DFT results

We ran DFT (PBEsol) on a neutral vacant Al site (Va_{Al}) (2-fold site) in CoAl3 in #136 (supercell of 32 atoms, under aluminum-rich conditions) and found that its energy of formation is 1.47 eV.

When Bi2Pd in #225 is calculated with DFT (r2SCAN), the E_form is -0.21 eV per atom.